Task: estimate the DFT (PBEsol) result for HfO4V (space group No. 109) (remark: doubtful: it includes the strain energy of another functional's geometry).
Answer: enthalpy of formation -2.99 eV/atom